DFT results

Al substituting for Si at the Σ3 (111)[1-10] symmetric tilt boundary in fluorite NiSi2, 1 solute atom per 0.88 nm²; RPBE (remark: not checked against measurements); solute segregation energy to the energetically preferred site from a substitutional site in bulk NiSi2 (negative if bound): 0.38 eV
substitutional P on the Ni site at the coincidence-site-lattice interface between Si-terminated NiSi2(111) and Ti-terminated TiN(111), substitutional at the Ni site under greatest compression, 0.88 nm² per solute, 7:12 supercell matching, rotation 10.9°, in-plane strain in TiN of -2.8% and -2.8%; r²SCAN (remark: not checked against measurements; an idealized interface, with no sites tried inside the TiN); bulk-to-segregation-site energy difference for the solute, substitutional in bulk NiSi2 as reference (negative = exothermic segregation): -0.57 eV